Computed values

transition-state theory on r2SCAN+rVV10 run on amorphous SiO2 with 4.1 OH per nm², reaction [CHO2]* + Ru(EtCp)2 → EtCp* + [CHO2]Ru(EtCp) (Ru(EtCp)2 = bis(ethylcyclopentadienyl)ruthenium) at a full inhibitor layer of HCOOH (bound by HCOOH + OH* → CHO2* + H2O; 4.1 per nm²), less one molecule per cell,, 1.45 nm² cell, gas at 10 Pa (remark: not checked against measurements; from a constrained structure, not a true saddle; one patch of a glass that a learned potential made; the constraint may raise the top; the slab has a lower form; with estimated vibrations) finished: base-10 logarithm of the Arrhenius A factor for reaction from the adsorbed precursor state in s⁻¹ at 250 °C = 11.1, log10 of the rate constant from the adsorbed state in s⁻¹ at 250 °C = -24.2
transition-state theory on r2SCAN+rVV10 run on clean W(110), reaction [C5H14NSi]* + HfCp(NMe2)3 → NMe2* + [C5H14NSi]Hf(C5H5)(NMe2)2* (HfCp(NMe2)3 = (cyclopentadienyl)tris(dimethylamido)hafnium) at a full inhibitor layer of (dimethylamino)trimethylsilane (bound by SiMe3(NMe2) → SiC5H14N* + ½ H2; 2.0 per nm²), at a gas pressure of 10 Pa, in a 1.48 nm² simulation cell (remark: not checked against measurements; from a constrained structure, not a true saddle; with estimated vibrations) finished: base-10 logarithm of the Arrhenius A factor for reaction from the adsorbed precursor state in s⁻¹ at 250 °C = 8.2, log10 of the rate constant from the adsorbed state in s⁻¹ at 250 °C = -21.0
transition-state theory on r2SCAN+rVV10 run on hydroxylated monoclinic ZrO2(-111), with 4.5 bridging OH per nm², reaction O-H* + HfCp2Me2 → O-Hf(C5H5)Me2* + CpH (HfCp2Me2 = bis(cyclopentadienyl)dimethylhafnium), 1.33 nm² cell, gas at 10 Pa (remark: this method missed its lab check on sticking probabilities; a lower path may exist; includes a rearrangement of the surface; with estimated vibrations) finished: base-10 logarithm of the Arrhenius A factor for reaction from the adsorbed precursor state in s⁻¹ at 250 °C = 12.0, log10 of the rate constant from the adsorbed state in s⁻¹ at 250 °C = 5.6
transition-state theory on r2SCAN+rVV10 run on Si(100)-(2×1) with H-Si-Si-H surface dimers (one H per dimer atom), reaction MoCp2H2 → MoH(C5H5)2* + H* (opening one of the surface's Si-Si bonds; MoCp2H2 = bis(cyclopentadienyl)dihydridomolybdenum), at a gas pressure of 10 Pa, in a 1.18 nm² simulation cell (remark: this method missed its lab check on sticking probabilities) finished: base-10 logarithm of the Arrhenius A factor for reaction from the adsorbed precursor state in s⁻¹ at 250 °C = 12.2, log10 of the rate constant from the adsorbed state in s⁻¹ at 250 °C = -2.1
transition-state theory on r2SCAN+rVV10 run on NH2/NH-terminated amorphous Si3N4 (4.3 NH2/nm², 4.3 NH/nm²), reaction [C5H7O2]* + Hf(NEtMe)4 → NEtMe* + [C5H7O2]Hf(NEtMe)3 (Hf(NEtMe)4 = tetrakis(ethylmethylamido)hafnium) at a full inhibitor layer of acetylacetone (enol) (bound by Hacac + NH2* → C5H7O2* + NH3; 3.4 per nm²), less one molecule per cell,, at a gas pressure of 10 Pa, in a 1.16 nm² simulation cell (remark: not checked against measurements; crowded by its periodic images; from a constrained structure, not a true saddle; its edge-sharing tetrahedra may be unusually reactive; one patch of a glass that a learned potential made; the slab has a lower form; with estimated vibrations) finished: base-10 logarithm of the Arrhenius A factor for reaction from the adsorbed precursor state in s⁻¹ at 250 °C = 13.1, log10 of the rate constant from the adsorbed state in s⁻¹ at 250 °C = -25.7
transition-state theory on r2SCAN+rVV10 run on a-Si2N2O with NH2, OH and NH surface densities of 1.7, 3.4 and 3.4 nm⁻², reaction MoF6 → MoF5* + F* (opening one of the surface's Si-N bonds), at a gas pressure of 10 Pa, in a 1.18 nm² simulation cell (remark: this method missed its lab check on sticking probabilities; a higher saddle may lie on the way; includes a surface proton's move; its edge-sharing tetrahedra may be unusually reactive; one patch of a glass that a learned potential made; the slab has a lower form; with estimated vibrations) finished: base-10 logarithm of the Arrhenius A factor for reaction from the adsorbed precursor state in s⁻¹ at 250 °C = 13.1, log10 of the rate constant from the adsorbed state in s⁻¹ at 250 °C = -1.5
transition-state theory on r2SCAN+rVV10 run on clean Ru(0001), reaction [CHO2]* + HfCp(NMe2)3 → NMe2* + [CHO2]Hf(C5H5)(NMe2)2* (HfCp(NMe2)3 = (cyclopentadienyl)tris(dimethylamido)hafnium) at a full inhibitor layer of HCOOH (bound by HCOOH → CHO2* + ½ H2; 7.6 per nm²), less one molecule per cell,, at a gas pressure of 10 Pa, in a 1.57 nm² simulation cell (remark: not checked against measurements; with estimated vibrations) finished: base-10 logarithm of the Arrhenius A factor for reaction from the adsorbed precursor state in s⁻¹ at 250 °C = 8.4, log10 of the rate constant from the adsorbed state in s⁻¹ at 250 °C = -12.9
transition-state theory on r2SCAN+rVV10 run on a-HfO2 with an OH site density of 6.7 sites/nm², reaction O-H* + HfCpCl3 → O-HfCl3* + CpH (HfCpCl3 = trichloro(cyclopentadienyl)hafnium) at a full inhibitor layer of (dimethylamino)trimethylsilane (bound by SiMe3(NMe2) + H* → SiC3H9* + C2H7N; 2.5 per nm²), less one molecule per cell,, at a gas pressure of 10 Pa, in a 1.19 nm² simulation cell (remark: not checked against measurements; one patch of a glass that a learned potential made; with estimated vibrations) finished: base-10 logarithm of the Arrhenius A factor for reaction from the adsorbed precursor state in s⁻¹ at 250 °C = 13.1, log10 of the rate constant from the adsorbed state in s⁻¹ at 250 °C = 1.3
transition-state theory on r2SCAN+rVV10 run on bare TiN(100), reaction hexyne → C6H9* + H* (by C-H scission, with the H going to the surface's N; hexyne = 3-hexyne), 1.16 nm² cell, gas at 10 Pa (remark: this method missed its lab check on sticking probabilities; with estimated vibrations) finished: base-10 logarithm of the Arrhenius A factor for reaction from the adsorbed precursor state in s⁻¹ at 250 °C = 12.6, log10 of the rate constant from the adsorbed state in s⁻¹ at 250 °C = 1.2
transition-state theory on r2SCAN+rVV10 run on a-Al2O3 with an OH site density of 7.2 sites/nm², reaction C2H5* + H2 → C2H6 + H* at a full inhibitor layer of iodoethane (bound by EtI + H* → C2H5* + HI; 4.5 per nm²), at a gas pressure of 10 Pa, in a 1.11 nm² simulation cell (remark: this method missed its lab check on layers' densities and losses; one patch of a glass that a learned potential made; the slab has a lower form; with estimated vibrations) finished: base-10 logarithm of the Arrhenius A factor for reaction from the adsorbed precursor state in s⁻¹ at 250 °C = 10.0, log10 of the rate constant from the adsorbed state in s⁻¹ at 250 °C = -25.0
transition-state theory on r2SCAN+rVV10 run on clean Cu(111), reaction SiH3(NiPr2) → C6H16NSi* + H* (by C-H scission; SiH3(NiPr2) = (diisopropylamino)silane) at a full inhibitor layer of aniline (bound by aniline → C6H6N* + ½ H2; 5.4 per nm²), less one molecule per cell,, at a gas pressure of 10 Pa, in a 1.48 nm² simulation cell (remark: not checked against measurements; with estimated vibrations) finished: base-10 logarithm of the Arrhenius A factor for reaction from the adsorbed precursor state in s⁻¹ at 250 °C = 12.4, log10 of the rate constant from the adsorbed state in s⁻¹ at 250 °C = -10.6
transition-state theory on r2SCAN+rVV10 run on clean Co(0001), reaction MoO2Cl2 → MoO2Cl* + Cl* at a full inhibitor layer of acetic acid (bound by AcOH → C2H3O2* + ½ H2; 6.8 per nm²), at a gas pressure of 10 Pa, in a 1.47 nm² simulation cell (remark: not checked against measurements; from a constrained structure, not a true saddle; the adsorbed precursor is ionized, so this holds only at about one per cell; the top may be a constrained point on the way into the layer; with estimated vibrations) finished: base-10 logarithm of the Arrhenius A factor for reaction from the adsorbed precursor state in s⁻¹ at 400 °C = 12.2, log10 of the rate constant from the adsorbed state in s⁻¹ at 400 °C = 5.3
transition-state theory on r2SCAN+rVV10 run on bare Mo(110), reaction MoO2Cl2 → MoO2Cl2* (between the inhibitors) at a full inhibitor layer of butylamine (bound by BuNH2 → C4H10N* + ½ H2; 5.9 per nm²), 1.54 nm² cell, gas at 10 Pa (remark: not checked against measurements; from a constrained structure, not a true saddle; the adsorbed precursor is ionized, so this holds only at about one per cell; the inhibitors move aside, over an unknown barrier; the top may be a constrained point on the way into the layer; with estimated vibrations) finished: base-10 logarithm of the Arrhenius A factor for reaction from the adsorbed precursor state in s⁻¹ at 400 °C = 12.2, log10 of the rate constant from the adsorbed state in s⁻¹ at 400 °C = -3.0